According to r2SCAN molecular dynamics, the recoil ejection of HfF from the surface of fluorinated m-HfO2(001) with 7.6 bridging F nm⁻², plus 0.9 nm⁻² O → 2 F replacements (single trajectory, E_recoil = 27.05 eV, HfF with its bridging ligands kicked collectively along the outward normal, 5 Hf–O + 1 Hf–F + 1 F–Hf bonds to the surface, Hf depth 2.23 Å below the top atom, cell area 1.06 nm², 0 K, leaving fragment = kicked atoms + ligands still attached − any lost) has a fragment magnetic moment from atomic-sphere integration, t = 87.99 fs of 0.00 Bohr magnetons, a fragment magnetic moment from atomic-sphere integration, t = 104.06 fs of 0.00 Bohr magnetons, a fragment magnetic moment from atomic-sphere integration, t = 124.35 fs of 0.00 Bohr magnetons, a fragment magnetic moment from atomic-sphere integration, t = 146.35 fs of 0.00 Bohr magnetons, a fragment magnetic moment from atomic-sphere integration, t = 167.07 fs of 0.00 Bohr magnetons and a fragment magnetic moment from atomic-sphere integration, t = 191.78 fs of 0.00 Bohr magnetons.
At the r2SCAN molecular dynamics level, the recoil ejection of Ti(OH) from the surface of hydroxylated anatase TiO2(001), with 4.7 terminal OH per nm² (kick along the outward normal to the group Ti(OH) as a whole, which has 4 Ti-O bonds to the surface and whose Ti lies 2.25 Å below the highest atom, 1.28 nm² cell at 0 K, one trajectory after a recoil of 16.73 eV, the departing fragment being the kicked atoms with any ligands that hung on them, less any that have broken away) shows a fragment magnetic moment from atomic-sphere integration, t = 89.22 fs of 0.00 Bohr magnetons, a fragment magnetic moment from atomic-sphere integration, t = 107.56 fs of 0.00 Bohr magnetons and a fragment magnetic moment from atomic-sphere integration, t = 124.94 fs of 0.56 Bohr magnetons.